{"formula": "thermal ALD of Ru on Ru(0001) from Ru(cymene)(chd), then O2, then CH3OH", "case": "doses: 10 Pa for 2 s then 100 Pa for 10 s then 100 Pa for 10 s, with 5 s purges, chd: 1,3-cyclohexadiene, cymene: p-cymene", "xc": "a mean-field microkinetic model on rev-vdW-DF2 (worse than guessing on published processes)", "remark": "this model missed its lab check; the model has no sink for the precursor's carbon, so any that stays limits growth; no sign that the precursor is stable; rests on which adsorbates are assumed to crowd each other; the precursor may go on decomposing, so the real window may end far lower; the film may be impure", "highest temperature of the ALD window (scanned from 50 to 400 °C) [°C]": 400}
{"formula": "thermal ALD of rhodium films on Rh(111) from the β-diketonate precursor Rh(acac)(CO)2 with N2O as the second reactant", "case": "doses: 10 Pa for 2 s then 100 Pa for 10 s, with 5 s purges, acac: acetylacetonate", "xc": "a mean-field microkinetic model on RPBE//rev-vdW-DF2 (worse than guessing on published processes)", "remark": "this model missed its lab check; the model has no sink for the precursor's carbon, so any that stays limits growth; no sign that the precursor is stable", "highest temperature of the ALD window (scanned from 50 to 400 °C) [°C]": 400}